Calculated properties

At the one-shot HSE06 on r2SCAN+rVV10 orbitals and geometries level, a freestanding (100)-oriented cubic Fm-3m ZrO2 thin film with a thickness of 2 cation layers (adsorbates: none, symmetry: constrained) (remark: this method missed its lab check; keeps its phase only while its symmetry is held; the k-mesh can miss a band edge) shows an ionisation energy (from the bulk band edge, mean of both faces) of 9.16 eV.

At the r2SCAN+rVV10 level, a free-standing (110) slab of monoclinic (P21/c) HfO2 with 8 cation layers (1 HCl adsorbed on each surface per 38 Å² cell) (remark: not checked against measurements; sensitive to the arrangement of H; the k-mesh can miss a band edge) shows an ionisation energy (mean of both faces) of 8.06 eV, an electron affinity (mean of both faces) of 3.50 eV and a calculated band gap (counting any surface states) of 4.56 eV.

According to one-shot HSE06 on r2SCAN+rVV10 orbitals and geometries, a free-standing (111) slab of monoclinic (P21/c) Hf0.5Zr0.5O2 with 5 cation layers (49 Å² in-plane cell with alternate Hf and Zr layers, 4 O removed and 4 NH substituted at each of the two surfaces) (remark: this method missed its lab check; sensitive to the arrangement of H; the k-mesh can miss a band edge) has an ionisation energy (from the bulk band edge, face with the higher vacuum level) of 6.39 eV and an ionisation energy (from the bulk band edge, face with the lower vacuum level) of 6.36 eV.

At the one-shot HSE06 on r2SCAN+rVV10 orbitals and geometries level, a free-standing TiO2(110) thin film (rutile, P42/mnm, 8 cation layers) (nothing adsorbed on either face) (remark: this method missed its lab check; the k-mesh can miss a band edge) shows an ionisation energy (from the bulk band edge, mean of both faces) of 8.16 eV.

According to r2SCAN+rVV10, a freestanding (100)-oriented film of θ-phase Al2O3 (C2/m, 6 cation layers thick) (indexed on a 11.8 × 2.9 × 5.6 Å cell, 2×1 cell, with 2 × (O replaced by NH) on each face per 33 Å² cell) (remark: not checked against measurements; sensitive to the arrangement of H; the k-mesh can miss a band edge) has an ionisation energy (mean of both faces) of 5.67 eV, an electron affinity (mean of both faces) of 0.88 eV and a calculated band gap (counting any surface states) of 4.79 eV.

According to one-shot HSE06 on r2SCAN+rVV10 orbitals and geometries, a free-standing (10-10) film of 6 cation layers cut from wurtzite (P63mc) ZnO (2×1 cell, with 2 HF taken up on each face per 34 Å² cell) (remark: this method missed its lab check; sensitive to the arrangement of H; the k-mesh can miss a band edge) has an ionisation energy (from the bulk band edge, mean of both faces) of 9.14 eV.

At the one-shot HSE06 on r2SCAN+rVV10 orbitals and geometries level, a free-standing (0001) film of 12 cation layers cut from layered hexagonal (P63/mmc) AlN (indexed on a 3.3 × 3.3 × 4.1 Å cell, bare) (remark: this method missed its lab check; the k-mesh can miss a band edge) shows an ionisation energy (from the bulk band edge, mean of both faces) of 5.59 eV.